Simulation summary

Within r2SCAN, tetragonal Y2Pt4CuSb3 in P-4m2 is found to have a states at the Fermi level per eV per atom of its element (Y 4d) of 0.73, a states at the Fermi level per eV per atom of its element (Pt 5d) of 0.28, a states at the Fermi level per eV per atom of its element (Cu 3d) of 0.16, a states at the Fermi level per eV per atom of its element (Sb 5s) of 0.038 and a states at the Fermi level per eV per atom of its element (Sb 5p) of 0.30.